First-principles data

r2SCAN+rVV10 run on interface between cadmium(0001) and Mg-terminated potassium magnesium fluoride (001) finished: metal–substrate distance = 2.95 Å
DFT-HSE06 run on non-crystalline O-Hf (33.3 at.% Hf, balance O), S at the O position (SO) (remark: this method failed its lab check; a learned potential made the glass) finished: standard deviation of the thermodynamic transition level ε(+2/+1) with respect to the VBM, over sites = 0.61 eV, standard deviation of the thermodynamic transition level ε(+2/0) with respect to the VBM, over sites = 0.43 eV
r2SCAN+U run on β-MnO2 in P42/mnm, at 300 K finished: frequency at 90% cumulative lattice thermal conductivity for 100 nm grains = 354 cm-1
r2SCAN with HSE06 band edges run on monoclinic silver permanganate in P21/c, W at the Mn position (WMn), Δμ from equilibrium with the host's decomposition products finished: E_f(q = +1, E_F = E_VBM) = 1.75 eV, E_f(q = 0, E_F = E_VBM) = 1.02 eV, E_f(q = -1, E_F = E_VBM) = 1.17 eV